First-principles data

DFT-HSE06 run on SrCaHf3O8 (Cm) (remark: doubtful: it includes the strain energy of another functional's geometry) finished: excess enthalpy over a mechanical mixture of C2/m Ca2Hf3O8 and C2/m Sr2Hf3O8 = 4.342 meV per atom